Simulation summary

| Formula | Space group | System | Method | Result |
|---|---|---|---|---|
| Ca3CePd4 | P4/mmm | - | PBEsol | volume 21 Å³ per atom |
| Ba2ScPd4Sb3 | C222 | point defect Sr_Ba, 1 in 6 | r²SCAN | lattice constant a 6.547 Å; lattice constant b 6.560 Å; lattice constant c 11.18 Å; mean distance from the doped site to its 16 nearest neighbours 3.571 Å; change in volume per atom -0.748 % |
| Pd3Ag4(100) | Immm | 4.2 Å film | r²SCAN | work function 4.4 eV |
| Ruddlesden-Popper Ba2SnO4 | - | point defect Ge_O (next to 1 Sn), 1 in 20 | DD-r2SCANH | calculated widest gap near the Fermi level 2.707 eV; calculated gap between filled and empty levels 2.707 eV; net spin moment of the cell 2 μB; largest spin moment on one atom 0.739 μB |
| LaYSc6 | P-6m2 | neutral point defect V_Sc (site 2 of 2), 24-atom cell | r²SCAN | density of states within about 0.4 eV of the Fermi level 1.566 states/eV per atom |
| L12 Pt3Sn(111) | Pm-3m | 6.9 Å film | PBEsol | work function 5.2 eV |
| CsAgBr2 | P4/nmm | (001) surface, 10.1 Å film | PBEsol | calculated band gap 1.9 eV |
| TaPt2SSe5 | Cm | neutral point defect V_Ta, 36-atom cell | r2SCAN+D3(BJ) | density of states within about 0.4 eV of the Fermi level 0.194 states/eV per atom |